In the lab, ZnGeN2 (Pna21) shows a band gap of 3.4 eV (direct). When beta-NaFeO2-type ZnGeN2 is calculated with HSE06@PBE, the calculated minimum direct band gap is 3.166 eV.
We ran HSE06@PBE on a two-dimensional structure of InBr and found that its calculated minimum direct band gap is 2.942 eV.
We ran GGA-PBE on Pb4S2SeTe (R3m) (-1% biaxial strain in the (0001) plane) and found that its calculated minimum direct band gap is 0.546 eV.
When defect chalcopyrite CdGa2Te4 (I-4) (+1.5% uniaxial strain along [001]) is calculated with GGA-PBEsol, the calculated minimum direct band gap is 1.084 eV.